First-principles data

Calculations on Pb2Si2CGe3 (Cm, no. 8) with PET-OMAD-S (machine-learned potential) yield a formation energy of 0.4 eV/atom.
Calculations on LaAu3Cu2 (P6/mmm, no. 191) with r2SCAN+rVV10 yield a volume of 19 Å³/atom.
With PBEsol, we obtain for Ag2Ni3As (R-3m, no. 166) an elastic constant C33 of 315.5 GPa, an elastic constant C44 of 60.32 GPa, a Drude plasma energy (mean over directions) of 3.672 eV, a Drude plasma energy (in the basal plane) of 3.452 eV, a Drude plasma energy (along c) of 4.076 eV and a resistivity times mean free path, ρλ (mean over directions) of 12.05 10⁻¹⁶ Ω m².
Calculations on Sc3GeSe2 (Immm, no. 71) (uniaxial strain ∥ [100]: +3%, transverse dimensions constant) with HSE06 yield a computed band gap of 0.0 eV.